According to r2SCAN+rVV10, GeAsTe3 (space group P-31m) has a size of the As NMR quadrupolar coupling CQ of 26.0 MHz, a max. NQR freq. (As) of 13.0 MHz, an EFG Vzz (Te) of 32.5 ×10²¹ V/m² and an asymmetry parameter of the electric field gradient at Te of 0.07.